Calculated properties

Within r2SCAN+rVV10//rev-vdW-DF2, SiH3CH3(ads) → CH3(ads) + SiH3(ads) on the Si-terminated (111) surface of NiSi2 at a CH2CHCH2 precoverage of 5.2 nm⁻² (lateral cell area: 1.15 nm²) (remark: the same calculation in rev-vdW-DF2 missed its lab check on clean surfaces' barriers; the surface itself rearranges; the layer has a lower arrangement that the search missed; the barrier may be too high, as the path starts above the reactants' lowest state; the layer rearranges into a higher form than its reference, and a lower one may exist; the search may have missed a lower arrangement of the layer) is found to have an activation barrier from the adsorbed reactant of 3.23 eV and a reverse activation barrier from the separately adsorbed products of 3.35 eV.
Si_Al point defect close to the interface of amorphous Al2O3 on amorphous SiO2 (d = 4.9 Å from interface 2 into a-Al2O3, local coordination 5 × O) was studied in HSE06 (remark: one site in one model; a metastable level; the glass itself may hold the carrier; includes a wider rearrangement of the stack; this method missed its lab check; includes rebonding), where its vertical level above valence band of amorphous Al2O3 (charge 0 to +1) equals 1.99 eV, its relaxation energy after the vertical transition (charge 0 to +1) equals 3.19 eV and its mass-weighted displacement ΔQ between the charge states (+1/0) equals 8.8 amu^½ Å.
AlCo (space group Pm-3m) (under uniaxial strain perpendicular to (100), in-plane lattice parameters fixed) was studied in PBEsol (remark: past the first instability in r2SCAN), where its true tensile stress (at 66% tensile strain) equals 39.1 GPa.
Within rev-vdW-DF2, the band of the O-H stretch of weakly hydrogen-bonded OH bonded to Si (2 modes per cell) at the reacting site after the step O-H* + HfCl4 → O-HfCl3* + HCl on alpha-cristobalite SiO2 (101) surface carrying 4.9 × 10¹⁴ single silanols/cm² (A_cell = 1.6 nm²) (remark: not checked against measurements; the product may have lower forms) is found to have an infrared intensity (per cell, field normal to the surface) of 77 km/mol.
An O atom (bonded to 3 Ga; 3.56 Å from the defect) at interstitial H (charge +1; as a hydroxyl; nearest metals Ga at 2.5 Å, Ga at 2.5 Å, Ga at 2.8 Å, Zn at 3.1 Å and Zn at 3.3 Å) in amorphous Ga-Zn-O with Ga:Zn = 5:1 was studied in r2SCAN (remark: such values missed their lab check; a learned potential made the glass), where its quadrupole coupling C_Q of ¹⁷O equals 6.26 MHz and its field-gradient asymmetry η equals 0.60.
Within PBEsol ΔSCF on r2SCAN+rVV10 geometries, an N atom (bonded to 2 C and Si, and to Hf of the surface) of intact adsorbed SiMe3(NMe2) on F-terminated monoclinic HfO2(001) (7.6 bridging F/nm²) (at a coverage of 0.95/nm²) (remark: its lab check passed, but had no case like this; one of several forms of this termination; the surface is metastable, as it has a lower form) is found to have a core-level N 1s binding energy (from the vacuum level of the adsorbate-free surface, calibrated to one measured line) of 404.74 eV.
A Zn atom (bonded to 5 O; 2.60 Å from the defect) at an O vacancy holding two H (charge +2; as one H on metal and a hydroxyl; the missing O was bonded to 1 In and 2 Ga; nearest metals Ga at 1.9 Å, In at 2.1 Å, Ga at 2.5 Å, In at 3.1 Å and Ga at 3.5 Å) in a-In–Ga–Zn–O with cation ratio In:Ga:Zn = 2:3:1 was studied in LAK on r2SCAN geometries (remark: such values missed their lab check; a learned potential made the glass), where its quadrupole coupling C_Q of ⁶⁷Zn equals -14.2 MHz.
An isolated 1.17 nm thick (001) slab of TaAs (space group I4_1md) (asymmetric slab of 8 atomic layers, ordered H adlayer (8.4 atoms/nm²) on the Ta-terminated top surface, 300 K, transport along the lower-conductivity in-plane <100> direction) was studied in r2SCAN (remark: not checked against measurements), where its ballistic conductance per width equals 4.26 G₀/nm, its ballistic conductance per cross-sectional area equals 0.281 ×10¹⁵ S/m², its ratio to the bulk's ballistic conductance per area equals 6.89 and its ratio to the bulk's conductivity (at the same constant relaxation time) equals 3.72.
manganese substituted on a Ti site at the CSL interface between C54-type TiSi2(001) and bilayer graphene (one solute per 0.59 nm², 1:4 surface-cell ratio, relative rotation 0.1°, graphene under -2.8% and -3.4% strain, lattice constants a < b < c) was studied in r2SCAN+rVV10 (remark: not checked against measurements; an idealized interface, with no sites tried inside the graphene; the fracture surfaces are metastable), where its free-surface segregation energy from a substitutional site in bulk TiSi2 (negative if bound) (solute on the TiSi2 fracture surface) equals -1.03 eV.
Within PBEsol, zinc blende AlN with Fe on 16.7% of the cation sites (stress-free, one quasi-random Al40Fe8N48 cell) (remark: not checked against measurements; an electronic state is unsure) is found to have an energy relative to the wurtzite phase of 15.1 meV per formula unit.
An In atom (neighbours O at 2.10, 2.14, 2.16, 2.43 and 2.44 Å; nearest metal Ga at 2.90 Å; 3.36 Å from the defect) with the most spin in its sphere at an O vacancy holding one H (charge 0; as H on metal; the missing O was bonded to 1 In and 2 Ga; nearest metals Ga at 1.7 Å, Ga at 1.9 Å, Ga at 3.0 Å, Ga at 3.2 Å and In at 3.3 Å) in amorphous In-Ga-O with In:Ga = 1:2 was studied in LAK on r2SCAN geometries (remark: a learned potential made the glass; it may ionize in a larger cell; this form is never the stable one in HSE06), where its net s spin on the atom (in its PAW sphere) equals 0.090 electrons, its net p spin on the atom (in its PAW sphere) equals 0.049 electrons and its net d spin on the atom (in its PAW sphere) equals 0.009 electrons.
the wet-chemical oxidation of silicon by an aqueous HF/H2O2 mixture as modeled at the Si-Si bond of the SiH2F-SiH3 cluster (concerted oxidation pathway, 3 extra explicit waters, 1 mol L⁻¹ pre-associated etchant) was studied in DLPNO-CCSD(T)/CBS//B3LYP-D4 plus ωB97M-V/SMD solvation (remark: this method missed its lab check), where its Gibbs energy of the reactant complex relative to the separated reactants (25 °C) equals 27.6 kJ/mol, its Gibbs energy of the transition state relative to the separated reactants (3 Si-O bonds form, Si-Si breaks, O-O breaks and 4 H transfers, 25 °C) equals 82.1 kJ/mol and its Gibbs energy of the product complex relative to the separated reactants (25 °C) equals -521.2 kJ/mol.
Cleavage along a (01-12) plane decorated with H interstitials in Al2O3 (space group R-3c) (corundum-type structure, 2.05 H per nm² or 1 per 2 primitive cells of the plane, neutral cell, cut between atomic planes 1.35 Å apart, with O outermost on both sides) was studied in r2SCAN (remark: on a k-mesh that may miss the band edges), where its calculated band gap (at a rigid opening of 2.2 Å) equals 2.04 eV.
H2* on CsCl-structured RuSi(110), Ru/Si-terminated, precovered with 14.4 H nm⁻² (lateral cell area: 0.97 nm²) was studied in optB88-vdW//rev-vdW-DF2 (remark: the same calculation in rev-vdW-DF2 missed its lab check on clean surfaces), where its adsorption energy (negative if bound) equals -0.08 eV.
Within rev-vdW-DF2, adsorbed Si3H8 on the silicon-terminated (110) surface of Mo3Si already bearing 3.0 CO per square nanometer (lateral cell area: 1.35 nm²) (remark: it may split as it lands) is found to have a net Bader charge on the adsorbate of -0.42 e, a work function change on adsorption of -0.17 eV and a highest harmonic wavenumber of the adsorbate of 2127 cm-1.
A phosphorus substitutional on magnesium in ordered Mg0.25Zn0.75Se (space group P-43m) (ordered alloy) was studied in HSE06 (remark: the host's gap may be too narrow), where its transition level above valence band (+1/0) equals 1.76 eV, its transition level below conduction band (+1/0) equals 0.88 eV, its transition level above valence band (0/-1) equals 2.15 eV and its transition level below conduction band (0/-1) equals 0.49 eV.
Bi on Si's site next to interstitial N in diamond cubic Si (space group Fd-3m) (charge +1, spin 1/2, about Cs symmetry, nucleus: Si with 4 Si at 2.34 to 2.36 Å, 5.73 Å from the atom with the most spin, mean of 2 alike) was studied in PBEsol on HSE06 geometries (remark: sensitive to the k-mesh; the isotropic part lacks core polarization), where its isotropic ²⁹Si hyperfine coupling a equals -6.14 MHz and its axial ²⁹Si hyperfine coupling b (A∥ = a + 2b) equals -0.92 MHz.
a N adatom on Ag(100) was studied in PBEsol (remark: the same calculation in r2SCAN+rVV10 missed its lab check on barriers), where its hopping diffusion barrier in the easiest direction equals 1.099 eV.
A technetium substitutional on germanium in rutile GeO2 (total spin moment of 2 μB in the +1 charge state and 3 μB in the 0 charge state) was studied in HSE06 (remark: such barriers missed their lab check, and real ones can be far lower), where its classical capture barrier from the configuration-coordinate curves (electron capture at charge +1) equals 0.65 eV, its Marcus capture barrier (electron capture at charge +1) equals 0.75 eV, its classical capture barrier from the configuration-coordinate curves (hole capture at charge 0) equals 0.07 eV and its Marcus capture barrier (hole capture at charge 0) equals 0.05 eV.
Within HSE06 on r2SCAN geometries, a single Bi atom inserted into an amorphous SiN:H network with 20 at.% H (E_F at midgap) (remark: not checked against measurements; the glass is a bond-switching model; no lower charge was tried) is found to have a most stable charge state of 0.00 e.
Within detailed balance with unit sticking on rev-vdW-DF2, Cu(P(CH3)3)Cp adsorbed on Al/Cu-terminated η2-CuAl(001) (axes b < c < a) (remark: this method missed its lab check on binding energies) is found to have a log10 of the desorption rate constant in s⁻¹ (200 °C) of -1.5, a log10 of the desorption rate constant in s⁻¹ (300 °C) of 1.9 and a log10 of the desorption rate constant in s⁻¹ (400 °C) of 4.2.
Within LAK with a full core hole on r2SCAN geometries, an O atom (neighbours Zn at 1.90 Å (which has 4 O), Zn at 2.01 Å (4 O), Zn at 2.02 Å (4 O), In at 2.08 Å (5 O); 2.39 Å from the defect) at an O vacancy (charge +2; the missing O was bonded to 2 In and 2 Zn; nearest metals Zn at 2.1 Å, Zn at 2.5 Å, In at 2.5 Å, Zn at 2.9 Å and In at 2.9 Å) in amorphous In-Zn oxide (In:Zn = 1:3) (1 eV broadening, energy scale calibrated to ZnO's measured peak) (remark: such values missed their lab check; a learned potential made the glass; includes a lasting rearrangement of the glass) is found to have an onset of the O K-edge absorption (where the cross-section reaches 0.25 Mb) of 531.78 eV, a centroid of the O K-edge absorption (over 528 to 548 eV) of 538.71 eV, a peak energy of the O K-edge absorption (1st of 3 peaks) of 533.1 eV, a peak energy of the O K-edge absorption (2nd of 3 peaks) of 538.0 eV and a peak energy of the O K-edge absorption (3rd of 3 peaks) of 543.3 eV.
Within r2SCAN+rVV10//rev-vdW-DF2, the surface step SiHOCH(CH3)2* → CH3CH(CH3)O* + SiH* on silicon/titanium-terminated C54-TiSi2(131), cell axes a < b < c (remark: the same calculation in rev-vdW-DF2 missed its lab check) is found to have an activation barrier from the adsorbed reactant of 0.13 eV.
Within DD-PBE0, F on O's site in amorphous In-Ga-Zn oxide (In:Ga:Zn = 1:2:1) (at an O site originally bonded to Ga at 1.95 Å, Ga at 1.98 Å, Zn at 2.03 Å, In at 2.16 Å, Fermi level at the conduction band minimum, against ½F2 and ½O2) (remark: a learned potential made the glass; not checked against measurements; one site in one model) is found to have a formation energy (charge +1) of -0.56 eV.